DFT results

RPBE on rescaled r²SCAN geometries run on OsSi in Pm-3m, free-standing 0.56 nm diameter [111] nanowire, 10 atoms per repeat, as Os5Si5 (remark: partly reconstructed from the ideal cut; its moments gain little, and may vanish with more k-points) finished: density of states at the Fermi level = 0.800 states/(eV atom)